Simulation summary

According to scalar-relativistic PBE0, an isolated neutral Hf–Hg atom pair (lowest electronic state found, relative to the separated-atom limit) (remark: not checked against measurements; lacks spin-orbit coupling, which matters here) has an interaction energy (1.1 Å apart) of 198.0 eV, an interaction energy (1.2 Å apart) of 127.3 eV, an interaction energy (1.3 Å apart) of 83.26 eV, an interaction energy (1.4 Å apart) of 55.18 eV, an interaction energy (1.5 Å apart) of 36.98 eV and an interaction energy (1.6 Å apart) of 25.00 eV.
According to scalar-relativistic r²SCAN, an isolated neutral Os–Hg atom pair (lowest electronic state found, relative to the separated-atom limit) (remark: not checked against measurements) has an interaction energy (1 Å apart) of 340.3 eV and an interaction energy (1.1 Å apart) of 214.6 eV.
According to scalar-relativistic CCSD(T), an isolated neutral Lu–Re atom pair (lowest electronic state found, relative to the separated-atom limit) (remark: not checked against measurements) has an interaction energy (0.4 Å apart) of 10122.5 eV, an interaction energy (0.8 Å apart) of 759.5 eV, an interaction energy (0.9 Å apart) of 438.6 eV and an interaction energy (1 Å apart) of 258.6 eV.
According to scalar-relativistic r²SCAN, an isolated neutral Os–Ir atom pair (lowest electronic state found, relative to the separated-atom limit) (remark: not checked against measurements; lacks spin-orbit coupling, which matters here) has an interaction energy (1.1 Å apart) of 180.6 eV, an interaction energy (1.2 Å apart) of 108.5 eV, an interaction energy (1.3 Å apart) of 63.84 eV, an interaction energy (1.4 Å apart) of 36.40 eV, an interaction energy (1.5 Å apart) of 19.59 eV and an interaction energy (1.6 Å apart) of 9.392 eV.